r²SCAN predicts that Si interstitial migration in rhombohedral AlLaO3 (path: the lowest for long-range travel, charge 0) (remark: rough, as the host's stress is far from linear; depends on the cell's size; a rival form or path lies close; not checked against measurements) has a migration volume ΔV_m = ∂E_m/∂P of 13.8 Å^3, a slope of migration energy vs. tensile biaxial strain in the (001) plane of -318 meV/%, a min. dE_m/dε over orientations (uniaxial stress ∥ [100], tensile ε > 0) of -260 meV/% and a max. dE_m/dε over orientations (uniaxial stress ∥ [100], tensile ε > 0) of 111 meV/%.
PBEsol predicts that Au migration by the interstitial mechanism in wurtzite BeO (space group P63mc) (path: the lowest for long-range travel within one plane, charge +1) (remark: a rival form or path lies close; not checked against measurements) has a migration volume ΔV_m = ∂E_m/∂P of 2.1 Å^3, a slope of migration energy vs. tensile biaxial strain in the (001) plane of 70 meV/%, a min. dE_m/dε over orientations (uniaxial stress ∥ [100], tensile ε > 0) of -12 meV/% and a max. dE_m/dε over orientations (uniaxial stress ∥ [100], tensile ε > 0) of 76 meV/%.